{"formula": "monoclinic (P21/c) ZrO2 with Ga on 12.5% of the cation sites and compensating vacancies on 3.12% of the O sites", "case": "clamped to the polar phase's (001) plane at 0% biaxial strain, in its own lowest orientation, one quasi-random Zr28Ga4O62 cell", "xc": "DFT-LDA", "remark": "not checked against measurements", "mean static dielectric constant at fixed strain": 19.5, "ε_⊥ at constant strain (long axis ∥ film normal, twofold axis in the film plane)": 16.5, "average high-frequency dielectric constant ε_∞": 5.21, "smallest eigenvalue of the static ε_r tensor at zero strain change": 16.4, "median principal value of the static relative permittivity tensor, constant strain": 20.4, "greatest principal value of the static relative permittivity tensor at zero strain change": 21.6}
{"formula": "Si(111) whose top-layer Si atoms each carry one H", "case": "etch step (*Si)GeI3 + HF(g) → *SiH + GeI3F(g) (HF breaking the last Ge-Si back bond), 1.15 nm² cell", "xc": "HSE06-D3(BJ)//r2SCAN+rVV10 with a ωB97M-V cluster correction", "remark": "not checked against measurements", "E_ads before reaction (negative = bound) [eV]": -0.21, "ΔE (separated reactants → separated products) [eV]": 0.50, "reaction energy to the adsorbed products, referenced to the separated reactants, excluding desorption [eV]": 0.01, "desorption energy (E_des) of the gas-phase product [eV]": 0.50}
{"formula": "HfZrO4", "sg": "Pc", "case": "Al on Zr's site, polar orthorhombic phase, Hf and Zr in alternate (001) planes, charge 0, spin 1/2, about C1 symmetry, nucleus: Hf with 7 O at 2.01 to 2.35 Å, 2.35 Å from the atom with the most spin", "xc": "r2SCAN on HSE06 geometries", "remark": "a lower, rearranged state exists; the isotropic part lacks core polarization", "Hf-177 isotropic HFCC [MHz]": -9.62, "¹⁷⁷Hf anisotropic hyperfine parameter b (A∥ = a + 2b) [MHz]": -0.13}
{"formula": "CHCCHCHCHO + O → CHCCHCHCO + OH reaction with all species adsorbed on Mo(110)", "xc": "harmonic transition-state theory on rev-vdW-DF2", "remark": "this method missed its lab check on barriers", "log10 k_fwd (s⁻¹ per site, unit coverages) at 200 °C": -0.9, "log10 k_fwd (s⁻¹ per site, unit coverages) at 300 °C": 1.6, "log10 k_fwd (s⁻¹ per site, unit coverages) at 400 °C": 3.4, "log₁₀(k_−1/s⁻¹), reverse step, per site with θ = 1 for each reacting adsorbate, T = 300 °C": 5.8}